## LaTiGe3 (P63/mmc), (11-20) surface
r2SCAN results
surface energy: 1.23 J/m²

## cubic Ce3HgO(221) surface (Pm-3m)
r²SCAN+rVV10 results
surface energy: 1.19 J/m²

## tetragonal GeTi2(112) surface (I4/mcm)
r2SCAN results
surface energy: 1.96 J/m²

## monoclinic As3Cd2PSi2(210) surface (C2)
r2SCAN results
surface energy: 0.70 J/m²

## orthorhombic Ga3GeV12(001) surface (Pmmm)
r2SCAN results
surface energy: 2.22 J/m²

## V20FeSi4C7 (Cmm2), (110) surface
r2SCAN results
surface energy: 2.70 J/m²

## tetragonal Mg4Sn2Sr(211) surface (P42/mnm)
r2SCAN results
surface energy: 0.68 J/m²

## hexagonal In4Pt3Sr2(10-11) surface (P-62m)
r2SCAN results
surface energy: 0.89 J/m²

## orthorhombic Ag5InY12(011) surface (Immm)
r2SCAN results
surface energy: 1.13 J/m²

## orthorhombic AlNO2Zn2(013) surface (Imm2)
r2SCAN results
remark: may be polar
surface energy: 1.68 J/m²

## triclinic AuHg7In32Se24(110) surface (P1)
r²SCAN+rVV10 results
remark: perhaps lowered by a distortion
surface energy: 0.48 J/m²

## tetragonal AsBaBiZn(103) surface (I4/mmm)
r²SCAN+rVV10 results
surface energy: 0.63 J/m²

## orthorhombic Pt10Zr7(021) surface (Cmce)
r2SCAN results
surface energy: 1.89 J/m²

## cubic B12Sc(110) surface
r²SCAN+rVV10 results
surface energy: 2.86 J/m²

## SrGe2 (P-3m1), (10-11) surface
r2SCAN results
surface energy: 0.70 J/m²

## Cs2WO4 (Pnma), (111) surface
r²SCAN+rVV10 results
surface energy: 0.34 J/m²

## alpha-Fe2O3 (R-3c), (10-14) surface
r²SCAN+U+rVV10 results
surface energy: 1.77 J/m²
observed: Fe2O3 (R-3c): mean surface energy = 1.357 J/m²

## Pt4SeS3 (P-4m2), (114) surface
r²SCAN+rVV10 results
surface energy: 1.24 J/m²

## orthorhombic B2Ru2Si(041) surface (Cmmm)
r2SCAN results
remark: perhaps lowered by a distortion
surface energy: 0.59 J/m²

## tetragonal Ga3Ti4V(114) surface (I4/mmm)
r2SCAN results
surface energy: 2.02 J/m²

## tetragonal Ge3Ta5(101) surface (I4/mcm)
r2SCAN results
surface energy: 1.91 J/m²

## CrB-type BV(111) surface
r²SCAN+rVV10 results
surface energy: 3.83 J/m²

## trigonal CsK2O8ScV2(01-12) surface (P-3m1)
r2SCAN results
surface energy: 0.49 J/m²

## tetragonal As2Ga4SSn(211) surface (I-42m)
r²SCAN+rVV10 results
surface energy: 0.77 J/m²